a single Co adatom on Cu(110) under 3% of biaxial tension by r2SCAN+rVV10 => shortest distance to an Cu atom at the transition state of the lowest-barrier hop 2.32 Å, saddle-point height over the outermost atom of the clean surface, lowest-energy hopping path 1.06 Å, net Bader charge at the saddle point of the lowest-energy hopping path 0.17 e, size of the adatom's Hirshfeld spin moment at the activated state of the easiest hop 2.07 μB
gas-phase ligand exchange PtH2(CH3)Cp + BH3 → PtH3Cp + BH2CH3 by ωB97X-D3(BJ) => ΔS‡ at 298 K and 1 bar, singlet, vs. separated reactants -139.3 J/(mol K), change in zero-point energy from the separated reactants to the singlet-path transition state 8.2 kJ mol⁻¹
reaction 1/2 [RhCl(CO)2]2(g) + 1/2 H2O(g) → Rh(s) + 1/2 CO2(g) + 3/2 CO(g) + HCl(g) by optB88-vdW//rev-vdW-DF2 (remark: this method missed its lab check, putting depositions too far uphill) => reaction energy (electronic) 1.31 eV, Δ_rG at 200 °C, p_i = 1 bar for every gas -0.12 eV, Δ_rG at 300 °C, p_i = 1 bar for every gas -0.38 eV, Δ_rG at 400 °C, p_i = 1 bar for every gas -0.64 eV
β-Si3N4(0001) with 6.0 NH2 and 6.0 NH per nm², band of the umbrella of CH3 bonded to O (2 modes per cell) at the reacting site after the step N-H* + Si(nPr)(OMe)3 → N-Si(nPr)(OMe)2* + MeOH, 1.5 nm² cell by rev-vdW-DF2 (remark: such values missed their lab check in r2SCAN+rVV10; the product may have lower forms) => intensity-weighted mean harmonic frequency 1426 cm-1